- ruthenium thermal ALD on the Ru(0001) surface by alternating RuH2(PF3)4 and H2O pulses, doses: 10 Pa for 2 s then 100 Pa for 10 s, with 5 s purges: a mean-field microkinetic model on r²SCAN+rVV10//rev-vdW-DF2 (worse than guessing on published processes) (remark: this model missed its lab check; no growth of Ru; that may be false, as this functional puts deposition too far uphill) net Ru growth per cycle (100 °C) 0.15 atoms/nm²
- RuSi thermal ALD (Ru3(CO)12/purge/Si2H6/purge) on RuSi(110) (CsCl-type, Ru/Si-terminated), doses: 10 Pa for 2 s then 100 Pa for 10 s, with 5 s purges: a mean-field microkinetic model on rev-vdW-DF2 (worse than guessing on published processes) (remark: this model missed its lab check; growth from the precursor alone may be false; the model has no sink for the precursor's carbon, so any that stays limits growth; unlimited, CVD-like growth from an endless supply of gas, off the film's composition, with solid C favoured) net Ru growth per cycle (200 °C) 460 atoms/nm², net Si growth per cycle (200 °C) 690 atoms/nm², net Ru growth per cycle (400 °C) 140000 atoms/nm², net Si growth per cycle (400 °C) 210000 atoms/nm²